First-principles data

r²SCAN run on (1 1 1)-oriented cubic GaP surface [F-43m, no. 216], 18.9 Å thick slab, stepped cut, 7.71 × 7.71 Å surface cell, γ = 60°, topmost Ga atom on one of the two faces (remark: may depend on the slab's thickness) finished: Bader partial charge QB (min. of 2 distinct values) = 0.77 e, q_Bader (higher of 2 distinct values) = 0.78 e, shortest Ga-P interatomic distance, lower of 2 distinct values = 2.289 Å, nearest-neighbor Ga–P distance (larger of 2 distinct values) = 2.404 Å